DFT results

Rh(η4-C4H6)Cp/purge/CH3CH(CH3)OH/purge sequence for thermal ALD of Rh on Rh(111), doses: 10 Pa for 2 s then 100 Pa for 10 s, with 5 s purges; a mean-field microkinetic model on RPBE//rev-vdW-DF2 (worse than guessing on published processes) (remark: this model missed its lab check; the precursor already loosens a ligand as it lands; the model has no sink for the precursor's carbon, so any that stays limits growth; no growth of Rh, with solid C favoured; that may be false, as this functional puts deposition too far uphill); net Rh atom uptake per ALD cycle at 100 °C 0.00 atoms/nm²; net Rh atom uptake per ALD cycle at 200 °C 0.00 atoms/nm²; net Rh atom uptake per ALD cycle at 300 °C 0.00 atoms/nm²; net Rh atom uptake per ALD cycle at 400 °C 0.00 atoms/nm²
RhSi growth on the Si-terminated (011) surface of MnP-type RhSi (lattice parameters b < a < c) by thermal ALD with (C5H5)Rh(CO)2 first and SiH3Cl second, doses: 10 Pa for 2 s then 100 Pa for 10 s, with 5 s purges; a mean-field microkinetic model on r²SCAN+rVV10//rev-vdW-DF2 (worse than guessing on published processes) (remark: this model missed its lab check; the model has no sink for the precursor's carbon, so any that stays limits growth; some by-products' volatility is assumed; no growth of RhSi, with solid SiC favoured; that may be false, as this functional puts deposition too far uphill); net Rh atom uptake per ALD cycle at 200 °C 0.00 atoms/nm²; net Si atom uptake per ALD cycle at 200 °C 0.00 atoms/nm²